{"formula": "Sc₂Zn₂O₅", "sg": "P3̄m1", "xc": "AM05", "remark": "doubtful: it includes the strain energy of another functional's geometry", "E_f [eV per atom]": -2.55}
{"formula": "Fe₂Pd₉Bi", "sg": "I4/mmm", "case": "I4/mmm ordering, 67% unlike pairs", "xc": "GGA-PBEsol", "remark": "not the ground state", "E_f [eV per atom]": -0.11}
{"formula": "Pd₆HfGe₄", "sg": "P6̄m2", "xc": "vdW-DF2", "E_f [eV per atom]": -0.32}
{"formula": "BeCdSnPbP₄", "sg": "I4̄", "xc": "GGA-PBEsol", "E_f [eV per atom]": -0.04}